Compound; Space group; Theory; Result
HgBr2·H2O; Cmc21; r²SCAN+rVV10; "shortest O–H bond length 0.97 Å; shortest H–Br bond length 2.43 Å; shortest Hg–Br bond length 2.44 Å"
ZrRhPdAl; No. 119; DFT (r2SCAN); "shortest Rh–Al bond length 2.78 Å; shortest Zr–Pd bond length 2.78 Å; shortest Zr–Rh bond length 2.78 Å"
K2TlUS4; No. 10; r²SCAN+rVV10; "shortest U–S bond length 2.52 Å; shortest K–S bond length 3.06 Å; shortest Tl–S bond length 3.08 Å"
Zr2IrAs; No. 11; DFT (r2SCAN); "shortest Ir–As bond length 2.63 Å; shortest Zr–Ir bond length 2.70 Å; shortest Zr–As bond length 2.74 Å"
ScMgZrTi; P4mm; DFT (r2SCAN); "shortest Zr–Ti bond length 2.99 Å; minimum Mg–Mg interatomic distance 3.07 Å; minimum Sc–Sc interatomic distance 3.07 Å"
Ca8RuAg2; No. 8; DFT (r2SCAN); "shortest Ca–Ru bond length 2.92 Å; shortest Ca–Ag bond length 2.99 Å"
AgHgNiF6; No. 15; r²SCAN+U; "shortest Ni–F bond length 1.99 Å; shortest Ag–F bond length 2.12 Å; shortest Hg–F bond length 2.13 Å"
TlCdBr2F; No. 11; r²SCAN+rVV10; "shortest Cd–F bond length 2.20 Å; shortest Tl–F bond length 2.59 Å; shortest Cd–Br bond length 2.72 Å"
CrGa2Sb2; No. 72; DFT (r2SCAN); "shortest Cr–Ga bond length 2.66 Å; shortest Ga–Sb bond length 2.73 Å"
TiTaO4; No. 7; r²SCAN+U; "shortest Ta–O bond length 1.89 Å; shortest Ti–O bond length 1.98 Å"
β-K2SO4-type Cs2ZnCl4; -; r²SCAN+rVV10; "shortest Zn–Cl bond length 2.25 Å; shortest Cs–Cl bond length 3.43 Å"
MoCoNi2; No. 63; DFT (r2SCAN); "minimum Ni–Ni interatomic distance 2.47 Å; shortest Mo–Co bond length 2.50 Å"